DFT results

compound	symmetry	system	theory	remark	result
strontium zirconate	R-3c, rhombohedral	-	r²SCAN+D3(BJ)	without LO-TO splitting	highest optical phonon frequency at Γ 810 cm⁻¹
BaRuP	P4/nmm, tetragonal	-	DFT (r2SCAN)	-	average volume per atom 27.4 Å3/atom
CoIrSb2Te2	P2_1, monoclinic	-	LDA+U	-	average volume per atom 20.4 Å3/atom
ordered Ga0.5Al0.5Se0.5S0.5	P3m1, trigonal	-2% equibiaxial strain in (0001)	HSE06+D3(BJ)	-	calculated minimum direct energy gap 3.247 eV
indium sulfide bromide	C2/m, monoclinic	-	HSE06+D3	-	lowest Γ-point phonon frequency excluding acoustic modes (imaginary reported as negative) 33.35 cm⁻¹
HfPtGe	P63mc	-	DFT (PBEsol)	without LO-TO splitting	highest optical phonon frequency at Γ 218 cm⁻¹
aluminum monoxycarbide	P-4m2, tetragonal	+3% equibiaxial strain in (001)	DFT-LDA	-	calculated energy gap 1.38 eV
AlCu	P6/mmm	+2.4% uniaxial strain along [1-100]	TM	doubtful	strain energy 1.480 meV per atom
Hf2ZrC2N	I4mm, tetragonal	-	DFT (PBEsol)	-	average volume per atom 12.1 Å3/atom
TiNb2Sn	Ama2	-	DFT-LDA	-	electronic DOS in a window of about ±0.2 eV centered on the Fermi energy 1.569 states/eV per atom
ordered AlP0.6As0.4	C2, monoclinic	-	DFT (PBEsol)	-	E_f -0.52 eV atom⁻¹
NaAlP2SeS5	P1	-	r²SCAN+D3(BJ)-ATM	-	calculated energy gap 2.88 eV